Within MACE-MPA-0 (machine-learned potential), Zr5NbN6 (P-3m1) is found to have a lowest optical phonon at the zone centre (negative if imaginary) of 68.01 cm⁻¹.